First-principles data

formula, case, method, remark, activation barrier (from the adsorbed state) [eV]
"mono-Br-terminated Si(111), one Br per top-layer Si", "etch step (*Si)3SiBr + Cl(g) → Si-Cl-Si, with the radical bridging the two atoms whose bond has parted (Cl• breaking the Si-Si back bond), simulation cell with a 1.15 nm² cross-section parallel to the surface", HSE06-D3(BJ)//r2SCAN+rVV10 with a ωB97M-V cluster correction, "r2SCAN+rVV10 missed its lab check on barriers; a higher saddle may lie on the way; a lower path may exist; any barrier to the etchant's arrival is left out; semilocal DFT tends to lower or remove radicals' barriers; the gas has taken charge in one state, which semilocal DFT tends to put too low; the saddle covers only a later part of the step", 0.98